Simulation summary

- monoclinic NbVO5 (P21/m, No. 11): LDA+U (remark: doubtful: it includes the strain energy of another functional's geometry) ΔE_mix vs. P21/m V2O5 and P21/m Nb2O5 32.98 meV atom⁻¹